compound  system  method  remark  shortest distance across the vacancy, Si-Si (charge state +1) [Å]  largest Hirshfeld spin of one atom, on C (charge state +1) [μB]
oxygen vacancy near the interface of nitridation-treated SiO₂ on the polar surfaces of 4H-SiC  C-face 4H-SiC(0001̄) with nitrided SiO₂, site bonded to 2 Si in the amorphous SiO₂, 5.4 Å from interface 2  DFT-HSE06  one site in one model; the carrier is trapped on other atoms nearby; its rebonding leaves an atom further out short of a bond  4.63  0.61